* quartz (silicon(IV) oxide) (space group P3₂21), silicon-site aluminum adjacent to oxygen-site sulfur, q = -1: r2SCAN meta-GGA Bader charge of Si (one atom 3.4 Å from the defect's centre) 3.22 e, Bader charge of O (one atom 3.5 Å from the defect's centre) -1.62 e, Bader charge of Si (one atom 3.7 Å from the defect's centre) 3.22 e, Bader charge of O (one atom 3.7 Å from the defect's centre) -1.62 e, Bader charge of O (mean over 2 atoms 3.8 Å from the defect's centre) -1.62 e, Bader charge of O (one atom 3.9 Å from the defect's centre) -1.62 e
* NH₂/H-terminated Si(100)-(2×1) (one of each per dimer, all NH₂ on the same side of the dimer row), surface Si atom (bonded to H and 3 Si; 1.7 Å below the surface's top heavy atom; one of 4 alike): r²SCAN on r²SCAN+rVV10 geometries Bader charge of Si (ground state) 0.54 e, Bader charge of Si (with the core hole, counting its charge) -0.72 e